Simulation summary

r2SCAN run on Sr3Pd2Ag2Ge4 (space group Immm, No. 71) finished: interband contribution to ε2 at 0.5 eV = 22, interband contribution to ε2 at 0.75 eV = 20, interband contribution to ε2 at 1 eV = 17, interband contribution to ε2 at 1.25 eV = 26, interband contribution to ε2 at 1.5 eV = 20, interband contribution to ε2 at 2 eV = 10
r2SCAN run on Ba3Zn2Ge4 (space group C2/m) finished: interband contribution to ε2 at 3 eV = 12, interband contribution to ε2 at 5 eV = 7.4
r2SCAN run on Zr3Ru5B2 (space group P4/mbm, No. 127) finished: interband contribution to ε2 at 3 eV = 25, interband contribution to ε2 at 5 eV = 15
r2SCAN run on Ca2Au5Al2 (space group P4/mmm, No. 123) finished: interband contribution to ε2 at 3 eV = 6.8, interband contribution to ε2 at 5 eV = 4.2
r2SCAN run on TiCo2Cu (space group Fm-3m, No. 225) finished: interband contribution to ε2 at 3 eV = 22, interband contribution to ε2 at 5 eV = 8.5
r2SCAN run on ScHf2Zr3 (space group P-62m, No. 189) finished: interband contribution to ε2 at 0.5 eV = 45, interband contribution to ε2 at 0.75 eV = 57, interband contribution to ε2 at 1 eV = 44, interband contribution to ε2 at 1.25 eV = 32, interband contribution to ε2 at 1.5 eV = 26, interband contribution to ε2 at 2 eV = 32
r2SCAN run on Ca2Ir3PdSi4 (space group P-4m2, No. 115) finished: interband contribution to ε2 at 3 eV = 8.7, interband contribution to ε2 at 5 eV = 5.4
r2SCAN run on Zr12Co6In (space group Im-3, No. 204) finished: interband contribution to ε2 at 3 eV = 17, interband contribution to ε2 at 5 eV = 8.3
r2SCAN run on NbRu4Ga3 (space group Pmmm) finished: interband contribution to ε2 at 0.5 eV = 33, interband contribution to ε2 at 0.75 eV = 18, interband contribution to ε2 at 1 eV = 14, interband contribution to ε2 at 1.25 eV = 15, interband contribution to ε2 at 1.5 eV = 16, interband contribution to ε2 at 2 eV = 21
r2SCAN run on ordered NiGa0.2Al0.8 (space group P4/mmm, No. 123) finished: interband contribution to ε2 at 3 eV = 11, interband contribution to ε2 at 5 eV = 8.3
r2SCAN run on WMo (space group Cm) finished: interband contribution to ε2 at 3 eV = 25, interband contribution to ε2 at 5 eV = 26
r2SCAN run on La4NS3 (space group I4/mmm, No. 139) finished: interband contribution to ε2 at 3 eV = 3.1, interband contribution to ε2 at 5 eV = 4.7
r2SCAN run on Y6As2PSe3 (space group C2/m) finished: interband contribution to ε2 at 3 eV = 5.7, interband contribution to ε2 at 5 eV = 8.1
r2SCAN run on YIr4Ga6 (space group P-6m2, No. 187) finished: interband contribution to ε2 at 0.5 eV = 69, interband contribution to ε2 at 0.75 eV = 68, interband contribution to ε2 at 1 eV = 40, interband contribution to ε2 at 1.25 eV = 30, interband contribution to ε2 at 1.5 eV = 23, interband contribution to ε2 at 2 eV = 20
r2SCAN run on ScTa3Ru4 (space group Pmmm, No. 47) finished: interband contribution to ε2 at 0.5 eV = 66, interband contribution to ε2 at 0.75 eV = 33, interband contribution to ε2 at 1 eV = 25, interband contribution to ε2 at 1.25 eV = 19, interband contribution to ε2 at 1.5 eV = 17, interband contribution to ε2 at 2 eV = 20
r2SCAN run on Ba4AgIn2 (space group I4/mmm, No. 139) finished: interband contribution to ε2 at 0.5 eV = 44, interband contribution to ε2 at 0.75 eV = 35, interband contribution to ε2 at 1 eV = 24, interband contribution to ε2 at 1.25 eV = 17, interband contribution to ε2 at 1.5 eV = 12, interband contribution to ε2 at 2 eV = 8.3